1. diethylzinc on a clean silver (111) surface, intact molecule, surface coverage 0.87 nm^-2: r2SCAN+rVV10 (remark: this method missed its lab check) adsorption energy (negative if bound) -0.99 eV
2. hydroxylated monoclinic HfO$_{2}$($\bar{1}$11) slab carrying 2.3 bridging and 2.3 terminal OH groups per square nanometer, band of the Hf-O stretch of OH bonded to two Hf (mixed with the antisymmetric W-F stretch of F bonded to Hf and W; antisymmetric Hf-O stretch of O bonded to three Hf and W; the lower in wavenumber of 2 such; one mode per cell) at the reacting site after the step O-H* + WF6 → O-WF5* + HF, 1.3 nm² supercell: rev-vdW-DF2 (remark: such values missed their lab check in r2SCAN+rVV10; other bonds also changed, which the equation doesn't show; the product may have lower forms; less sure, as it couples to atoms that were held) harmonic wavenumber 428 cm-1
3. Pca2_1 Hf$_{0.5}$Zr$_{0.5}$O$_{2}$ (011) slab in vacuum (8 cation layers), polar axis: c, ordering: alternate Hf/Zr planes, positive face: F⁻ added, negative face: O → F, count on each face: 2 per 37 Å² cell: r2SCAN+rVV10 (remark: not checked against measurements; includes the effect of the field from its faces' net charge; the bare film is only metastable; it may have no barrier to the lower form; only metastable) energy change from the bare film (per pair of charges put on the faces, taking up HF and giving off H2O, negative if favorable) -2.771 eV
4. wurtzite GaN [P63mc], Li on Ga's site next to interstitial H, charge +1, spin 1, about Cs symmetry, nucleus: N with 4 Ga at 1.94 to 1.96 Å, 3.0 Å from the atom with the most spin, mean of 2 alike: hybrid DFT (HSE06) net p spin on the atom (in its PAW sphere) 0.045 electrons
5. thermal ALD of Co on Co(0001) from CoCp2 and O$_{2}$, doses: 10 Pa for 2 s then 100 Pa for 10 s, with 5 s purges: a mean-field microkinetic model on rev-vdW-DF2 (worse than guessing on published processes) (remark: this model missed its lab check; the growth of metal is probably false, as such processes give oxides; may miss an oxide, with no Hubbard U; the model has no sink for the precursor's carbon, so any that stays limits growth; rests on which adsorbates are assumed to crowd each other; the precursor may go on decomposing, so the real window may end far lower; the film may be impure) lowest temperature of the ALD window (scanned from 50 to 400 °C) 275 °C
6. CH2OH adsorbed on Rh(111) precovered with 1.9 (Cp) per nm², 1.57 nm² cell: RPBE//rev-vdW-DF2 (remark: the same calculation in rev-vdW-DF2 missed its lab check on clean surfaces) formation energy (against CH4(g), H2O(g) and H2(g)) 1.91 eV
7. bare Ti(0001), O atom (bonded to 3 Ti of the surface; one of 2 alike) of reacted RuO4 (split into ORu (on Ti) and 3 × O (on Ti)), coverage 0.84 per nm²: PBEsol ΔSCF on r2SCAN+rVV10 geometries (remark: its lab check passed, but had no case like this; other products may be lower) core-level O 1s binding energy (from the Fermi level, calibrated to one measured line) 530.60 eV
8. gaseous BH2(PH3), name: dihydrido(phosphine)boron: G0W0@ωB97X-D3(BJ)//ωB97X-D3(BJ) (remark: not checked against measurements) binding energy of occupied level 1 (counted from the highest, with levels of like energy grouped) 7.0 eV, binding energy of occupied level 2 (counted from the highest, with levels of like energy grouped) 12.1 eV, binding energy of occupied level 3 (counted from the highest, with levels of like energy grouped) 12.4 eV, binding energy of occupied level 4 (counted from the highest, with levels of like energy grouped) 14.6 eV, binding energy of occupied level 5 (counted from the highest, with levels of like energy grouped) 15.1 eV, binding energy of occupied level 6 (counted from the highest, with levels of like energy grouped) 15.4 eV
9. reaction Hf(N(CH3)2)4* → Hf(N(CH3)2)3* + N(CH3)2* on Si-terminated HfSi(210) (axes b < c < a): rev-vdW-DF2 (remark: this method puts whole depositions too far uphill) reaction energy (each species adsorbed separately) -0.46 eV
10. Ni at the Σ9 (221)[1-10] symmetric tilt grain boundary in bcc Mo, substituting for Mo, 3.36 solute atoms per nm²: DFT (r2SCAN) shortest Ni-Mo distance 2.36 Å, Bader charge of the Ni solute -0.72 e, expansion normal to the boundary, relative to the clean one -0.22 Å
11. CaO:Zn (rock salt, 4 Zn_Ca in 16 f.u.), one special quasirandom structure, stress-free: r2SCAN+rVV10 (remark: not checked against measurements) energy relative to 0.75 rock-salt CaO + 0.25 wurtzite ZnO 137.0 meV per formula unit
12. Sc substituting for one Al atom in the top layer of Al/Rh-terminated RhAl(110): BEEF-vdW on rescaled rev-vdW-DF2 geometries (remark: the same calculation in rev-vdW-DF2 missed its lab check on pure metals) substitution energy (Sc taken from solid Sc, Al returned to solid Al) -0.33 eV, segregation energy (from the like site 4.3 Å deep, negative if this site is favored) -0.45 eV
13. amorphous In-Ga-Zn oxide (In:Ga:Zn = 1:4:1), H atom (neighbours Ga at 1.60 Å (which has 4 O); nearest O at 2.68 and 2.69 Å) at an O vacancy holding one H (charge +1; as H on metal; the missing O was bonded to 2 Ga; nearest metals Ga at 1.8 Å, Ga at 2.4 Å, Zn at 2.7 Å, Ga at 2.9 Å and Zn at 3.0 Å): DFT (r2SCAN) (remark: such values missed their lab check, which had only other elements; a learned potential made the glass) quadrupole coupling C_Q of ²H 0.066 MHz, field-gradient asymmetry η 0.07
14. AlSb, interstitial silicon atom (Si$_\text{i}$), defect charge of +2: DFT (r2SCAN) distance from Si to Al (the 4 nearest Al) 2.79 Å, stretching force constant between Si and Al (the 4 nearest Al) 1.8 eV/Å², distance from Si to Sb (the 6 nearest Sb) 3.11 Å, stretching force constant between Si and Sb (the 6 nearest Sb) 0.6 eV/Å²
15. a regular Si-Si bond with added H and OH near the interface of SiO2 on Si0.75Ge0.25(001) strained to Si, 1.6 Å into the Si0.75Ge0.25 from interface 1: DFT (r2SCAN) (remark: one site in one model; one charge is only metastable; a lower structure may be missing; its depth differs with its charge; the same calculation in HSE06 missed its lab check) transition level above valence band of Si0.75Ge0.25 (+2/+1) -0.35 eV, transition level above valence band of Si0.75Ge0.25 (+2/0) -0.55 eV, transition level above valence band of Si0.75Ge0.25 (+1/0) -0.75 eV
16. amorphous oxide of In and Zn in the atomic ratio 1:2, 24 In atoms, defect-free quenched configuration #6: DFT (r2SCAN) (remark: not checked against measurements; a learned potential made the glass) standard deviation over atoms of the initial-state In 1s shift 0.17 eV, lowest initial-state In 1s binding-energy shift (relative to their mean) -0.32 eV, highest initial-state In 1s binding-energy shift (relative to their mean) 0.49 eV
17. InSb (F-43m) with Si on 3.12% of the In sites (4.5×10²⁰ cm⁻³), periodic array of neutral dopants, at the undoped r2SCAN+rVV10 lattice, no spin-orbit coupling: TASK on r2SCAN geometries (remark: not checked against measurements; the Fermi level is uncertain; the sampled k-points may miss some valleys) Fermi level above the conduction band edge 1.039 eV
18. beta-Si3N4 [P63/m], B on Si's site next to a vacancy of N, on the N site with 3 Si neighbours at a mean 1.73 Å, net spin 1 μB at charge +1 and 0 μB at charge 0: HISS (remark: one charge is never the lowest (negative U)) mass-weighted displacement ΔQ between the charge states (+1/0) 2.88 amu^½ Å, largest displacement of an atom between the charge states (+1/0) 0.36 Å
19. step WCl$_{6}$* + Si* → WCl$_{5}$* + SiCl* on Si-terminated tetragonal WSi$_{2}$(112) at a pre-existing Si coverage of 14.5 per nm², 1.24 nm² surface supercell: rev-vdW-DF2 (remark: this method missed its lab check on clean surfaces' barriers; the surface itself rearranges; the search may have missed a lower arrangement of the layer) energy of the transition state less that on the clean surface, both relative to the gas 0.34 eV
20. amorphous In-Ga oxide (In:Ga = 1:1), Ga atom (bonded to 5 O; 3.76 Å from the defect) at an O vacancy holding one H (charge -1; as H on metal; the missing O was bonded to 3 In and 1 Ga; nearest metals Ga at 1.5 Å, In at 2.4 Å, In at 2.4 Å, In at 2.5 Å and Ga at 3.6 Å): LAK on r2SCAN geometries (remark: such values missed their lab check; a learned potential made the glass; it may ionize in a larger cell; metals trap two of the electrons, and in HSE06 such forms are almost never as stable as charge +1) quadrupole coupling C_Q of ⁷¹Ga -20.8 MHz
21. amorphous In-Ga-Zn oxide (In:Ga:Zn = 1:1:2), Zn atom (neighbours O at 1.87, 1.96 and 1.98 Å; nearest metal In at 3.19 Å; 2.28 Å from the defect) at an O vacancy (charge +2; the missing O was bonded to 2 In and 2 Zn; nearest metals Zn at 2.3 Å, In at 2.3 Å, In at 2.4 Å, Zn at 2.9 Å and Zn at 3.2 Å): LAK ΔSCF on r2SCAN geometries (remark: not checked against measurements; a learned potential made the glass; includes a lasting rearrangement of the glass; without the cell's charged background, about 0.2 eV higher per unit of positive charge) core-level Zn 2p binding-energy shift (relative to its element's mean in the defect-free film) 1.02 eV
22. ZrO$_{2}$/SiO$_{2}$/Si(001), O atom (bonded to 2 Si at 1.65 to 1.66 Å with an angle of 142°; 3.0 Å from the defect's centre; 0.1 Å into the Si from the Si/SiO2 interface at the channel's upper face) at interstitial H (charge 0; spin moment 1 μB; 1.3 Å into the amorphous SiO2 from the Si/SiO2 interface at the channel's upper face) in a stack: PBEsol ΔSCF on HSE06 geometries (remark: atoms' shifts narrowly missed their lab check; one small model of the interface; includes this model's interface dipole) initial-state part of the O 1s shift (relative to the mean line inside the amorphous SiO2 on the channel's upper face without the defect) 0.09 eV, final-state (screening) part of the O 1s shift (relative to the mean line inside the amorphous SiO2 on the channel's upper face without the defect) -1.09 eV
23. amorphous Ga-Zn oxide (Ga:Zn = 5:1), O atom (bonded to 3 Ga; 2.08 Å from the defect) at an O vacancy (charge 0; the missing O was bonded to 3 Ga; nearest metals Ga at 1.6 Å, Ga at 1.7 Å, Ga at 2.1 Å, Zn at 2.8 Å and Ga at 3.0 Å): DFT (r2SCAN) (remark: such values missed their lab check; a learned potential made the glass) quadrupole coupling C_Q of ¹⁷O 5.07 MHz, field-gradient asymmetry η 0.66
24. Be segregant at the N-terminated Cu(111)/TiN(111) coincidence interface, solute at the most compressed of the Cu sites, 0.66 nm² of interface per solute, matching 4:3 surface unit cells, rotated 30°, TiN at -2.4% and -2.4% strain: DFT (r2SCAN) (remark: not checked against measurements; an idealized interface, with no sites tried inside the TiN) segregation energy from a substitutional site in bulk Cu (negative if bound) -0.61 eV